- Rh atom dissolved interstitially in amorphous Ta<sub>75</sub>Si<sub>25</sub>, seeded in the largest open-volume sites and relaxed, site-averaged: r2SCAN meta-GGA (remark: a learned potential made the glass) Bader charge of Rh (at rest) -1.51 e, Bader volume of Rh (at rest) 18.2 Å³, magnetic moment of Rh (at rest) 0.0 μB, distance from Rh to its nearest atom (at rest) 2.34 Å
- wurtzite GaN with 16.7% In on the cation sublattice, (0001) film, biaxial strain ε = +1%, one quasi-random cation arrangement in a Ga<sub>40</sub>In<sub>8</sub>N<sub>48</sub> cell: r2SCAN meta-GGA (remark: the same calculation in HSE06 missed its lab check) calculated band gap (counting any defect levels) 1.71 eV
- alpha-AlF<sub>3</sub> in R-3c, substitutional tantalum on the aluminum site: r2SCAN meta-GGA distance from the Ta atom to its nearest neighbour, F (charge +1) 1.95 Å, displacement of the Ta atom from the lattice site (charge +1) 0.01 Å, distance from the Ta atom to its nearest neighbour, F (charge 0) 2.04 Å, displacement of the Ta atom from the lattice site (charge 0) 0.00 Å, distance from the Ta atom to its nearest neighbour, F (charge -1) 1.92 Å, displacement of the Ta atom from the lattice site (charge -1) 0.58 Å
- β-Si3N4(0001) with 6.0 NH2 and 6.0 NH per nm², C atom (in C6H15O3Si; bonded to 3 H and C; one of 3 alike) of the adsorbed product of the step N-H* + Si(OEt)4 → N-Si(OEt)3* + EtOH, coverage 0.67 per nm²: r²SCAN on r²SCAN+rVV10 geometries (remark: the product may have lower forms) Bader charge of C (ground state) -0.02 e, Bader charge of C (with the core hole, counting its charge) -1.10 e, adsorbate's gain of Bader electrons with the core hole (which overstates the charge transfer) 0.07, range of the initial-state C 1s shifts over the like atoms (highest less lowest) 0.16 eV
- non-crystalline SiO<sub>2</sub> with 4.1 surface OH groups per square nanometer, reaction [C7H17NO2Si]H* + Hf(NMe2)4 → [C7H17NO2Si]Hf(NMe2)3* + HNMe2 (Hf(NMe2)4 = tetrakis(dimethylamido)hafnium) at a full inhibitor layer of (3-aminopropyl)triethoxysilane (bound by APTES + H* → SiC7H18NO2* + C2H6O; 1.4 per nm²), A = 1.45 nm² per cell: r²SCAN+rVV10 (remark: one patch of a glass that a learned potential made; the slab has a lower form) reacting H-N distance at the transition state (shorter of two) 1.29 Å, reacting H-N distance at the transition state (longer of two) 1.30 Å, reacting Hf-N distance at the transition state (shorter of two) 2.29 Å, reacting Hf-N distance at the transition state (longer of two) 2.31 Å
- monoclinic (P21/c) ZrO2 with Gd on 6.25% of the cation sites, Si on 3.12% of the cation sites and compensating vacancies on 1.56% of the O sites, stress-free, one quasi-random Zr29Gd2SiO63 cell: HSE06 hybrid DFT (remark: not checked against measurements) shortest edge of the pseudocubic cell 5.177 Å, middle edge of the pseudocubic cell 5.194 Å, longest edge of the pseudocubic cell 5.363 Å
- CaTiO<sub>3</sub> in the perovskite structure with 1 Ga and 1 F substituting for Ti and O, respectively, per 8 f.u., most stable configuration found, fully relaxed, P1 symmetry, pseudocubic a ≤ b ≤ c: PBEsol on r²SCAN+rVV10 geometries (remark: this method missed its lab check) optical permittivity along a 5.82, optical permittivity along b 5.86, optical permittivity along c 5.68
- t-HfO<sub>2</sub> (112) slab in vacuum (P42/nmc, 10 cation layers), Miller indices referred to a 3.6 × 3.6 × 5.2 Å cell, clean surface: LDA on r²SCAN+rVV10 geometries (remark: not checked against measurements) energy of the crystal that it was cut from relative to the bulk monoclinic (P21/c) phase 114.6 meV per cation
- gaseous Ru(dmpd)2, name: bis(2,4-dimethylpentadienyl)ruthenium: r²SCAN-D4//ωB97X-D3(BJ) (remark: not checked against measurements; the ion is at best metastable) adiabatic electron affinity (the anion is rearranged) -0.11 eV, anion vertical detachment energy (the anion is rearranged) 1.27 eV
- monoclinic ZrO<sub>2</sub>(010) sandwiched between TiN(001) electrodes with an excess of 5.5 O atoms/nm², O atom (bonded to 1 Ti at 2.01 Å and 3 Zr at 2.30 to 2.48 Å; 4.0 Å from the defect's centre; 2.1 Å into the monoclinic ZrO2(010) from the electrode's outer plane) at an O vacancy (2.0 Å into the monoclinic ZrO2(010) from the electrode's outer plane) in a stack: r2SCAN meta-GGA (remark: one small model of the interface; includes a wider rearrangement of the stack; atoms move off their sites; the defect has rebonded away from its first site) Bader charge of O (ground state) -1.33 e, gain of electrons on the atom with a core hole (in the bands within about 1 eV of the Fermi level) 0.00
- non-crystalline Al<sub>2</sub>O<sub>3</sub> carrying 7.2 OH per nm² of surface, F atom (bonded to Al of the surface) of intact adsorbed SF4, at a coverage of 0.90/nm²: r²SCAN on r²SCAN+rVV10 geometries (remark: one small patch, and a learned potential made the glass; the surface is metastable, as it has a lower form; partly dissociated, with a bond stretched by over 18%; at best metastable, as a reacted form is lower) Bader charge of F (ground state) -0.76 e, Bader charge of F (with the core hole, counting its charge) -0.02 e, adsorbate's gain of Bader electrons with the core hole (which overstates the charge transfer) 0.18
- O at the Σ7 (321)[-111] symmetric tilt grain boundary in bcc W, interstitial, 1.06 solute atoms per nm²: r2SCAN meta-GGA shortest O-W distance 2.03 Å, Bader charge of the O solute -1.26 e, expansion normal to the boundary, relative to the clean one 0.08 Å
- reaction TiF4* + Si* → TiF3* + SiF* on Si-terminated C54-TiSi2(111) precovered with 8.8 Si per nm², in-plane cell area 1.36 nm²: r²SCAN+rVV10//rev-vdW-DF2 (remark: the same calculation in rev-vdW-DF2 missed its lab check on clean surfaces' barriers; the barrier may be too low, as DFT didn't follow the whole path; DFT didn't follow the whole path) activation barrier from the separately adsorbed reactants 0.30 eV, reverse activation barrier from the separately adsorbed products 0.63 eV
- neutral Zn atom interacting with a neutral Sn atom in vacuum, lowest-energy state found, ratio of the interatomic potential to the unscreened nuclear repulsion: scalar-relativistic r²SCAN (remark: not checked against measurements) screening function (0.7 Å apart) 0.0225, screening function (0.8 Å apart) 0.0159, screening function (0.9 Å apart) 0.0113, screening function (1 Å apart) 0.00781, screening function (1.1 Å apart) 0.00535, screening function (1.2 Å apart) 0.00368
- a-InGaZnO<sub>4</sub> model prepared by cooling at 3 K/ps, In atom (bonded to 6 O; 3.94 Å from the defect) at interstitial H (charge -1; as H on metal; nearest metals Ga at 1.6 Å, Zn at 1.8 Å, Zn at 2.5 Å, Ga at 2.6 Å and Zn at 2.7 Å): LAK on r²SCAN geometries (remark: such values missed their lab check, which had only other elements; a learned potential made the glass; usually not the lowest form at this charge) quadrupole coupling C_Q of ¹¹⁵In -260 MHz
- monoclinic Ga<sub>2</sub>O<sub>3</sub>, substitutional carbon on the oxygen site, O site, CN = 4 (Ga), d<sub>avg</sub> = 2.01 Å, M = 1 μB (q = -1), 0 μB (q = -2), metastable at q = -1: HISS (remark: the host also self-traps holes; such barriers missed their lab check, and real ones can be far lower) Marcus capture barrier (hole capture at charge -2) 1.52 eV
- a 5-atom Mo cluster on bare CoSi2(111), ending in a Si-Co-Si trilayer, lowest heaped or upright form: r²SCAN+rVV10 shortest Mo-Mo distance within the cluster 2.41 Å, shortest distance to a surface Si atom 2.43 Å, net Bader charge on the cluster 1.54 e, net Hirshfeld spin moment on the cluster 0.9 μB, adhesion energy against the free cluster frozen in this shape (positive if bound) 16.75 eV
- amorphous In-Zn-O with In:Zn = 1:2, Zn atom (bonded to 4 O; 2.94 Å from the defect) at an O vacancy holding one H (charge +1; as H on metal; the missing O was bonded to 1 In and 3 Zn; nearest metals Zn at 1.6 Å, Zn at 2.3 Å, In at 2.3 Å, Zn at 2.9 Å and Zn at 3.6 Å): r2SCAN meta-GGA (remark: such values missed their lab check; a learned potential made the glass; includes a lasting rearrangement of the glass) quadrupole coupling C_Q of ⁶⁷Zn -30.6 MHz, field-gradient asymmetry η 0.76
- reaction of adsorbed Ta(CH<sub>3</sub>O)<sub>2</sub> with adsorbed H to form adsorbed Ta(CH<sub>3</sub>O) and adsorbed CH<sub>3</sub>OH on the Al-terminated (110) facet of Al<sub>3</sub>Ta: r²SCAN+rVV10//rev-vdW-DF2 (remark: the same calculation in rev-vdW-DF2 missed its lab check; the saddle is only one stage's, and another may be higher; DFT didn't follow the whole path) activation barrier from the separately adsorbed reactants 1.59 eV
- near-interface carbon interstitial in SiO<sub>2</sub>/4H-SiC(11-20), in a-SiO<sub>2</sub>, 0.9 Å from interface 1, bonded to 1 C + 2 Si for q = +2 and 1 C + 2 Si for q = -2: HSE06 hybrid DFT (remark: one site in one model) net spin moment (charge state +1) 1 μB, length of the C atom's shortest bond, to C (charge state +1) 1.291 Å, intrinsic atomic orbital (IAO) charge of the C atom (charge state +1) -0.46 e, largest Hirshfeld spin of one atom, on C (charge state +1) 0.32 μB
- PbCl<sub>3</sub>⁺ → PbCl<sub>2</sub>⁺ + Cl (gas phase): ωB97M-V//ωB97X-D3(BJ) (remark: not checked against measurements) dissociation energy at 0 K 1.84 eV
- C in Fd-3m, Ge on C's site next to a vacancy of C, net spin 1 μB at charge -1 and 0 μB at charge -2: r2SCAN meta-GGA mass-weighted displacement ΔQ between the charge states (-1/-2) 0.16 amu^½ Å, largest displacement of an atom between the charge states (-1/-2) 0.01 Å
- Sr in place of Hf paired with a vacancy of O at the 180° domain wall on (010) in polar orthorhombic (Pca21) HfO2, with the tetragonal pattern kept and the polar layers in register, charge 0, defect at (0, 0, 0) and (0.25, -0.25, 0.25) of the non-polar parent's cell, 3-fold O site, one defect per 53 Å² of wall, wall moving with oxygen staying in its cation tetrahedron: HSE06 on r²SCAN+rVV10 geometries (remark: not checked against measurements; the defect partly reverses its neighbours; the defect changes its form as the wall passes; a layer can be half reversed, so the wall's places are only nominal; an upper bound) barrier for the wall to step through the defect (easier direction) 0.025 eV, barrier for the wall to step through the defect (harder direction) 1.741 eV, highest overall climb for the wall to pass the defect (easier direction) 0.890 eV, highest overall climb for the wall to pass the defect (harder direction) 1.879 eV
- hydrogen transfer from CH<sub>3</sub>CH<sub>2</sub>CH<sub>2</sub>C* to the Sc/Si-terminated ScSi(010) surface (c < a < b axis convention) to give CH<sub>3</sub>CH<sub>2</sub>CHC* and H*: harmonic transition-state theory on r²SCAN+rVV10//rev-vdW-DF2 (remark: the same calculation in rev-vdW-DF2 missed its lab check on barriers; the program warned about an electronic state) log10 of the forward rate constant in s⁻¹ (200 °C) 6.7, log10 of the forward rate constant in s⁻¹ (300 °C) 7.8, log10 of the forward rate constant in s⁻¹ (400 °C) 8.6, log10 of the backward rate constant in s⁻¹ (300 °C, per site at unit coverages) 5.4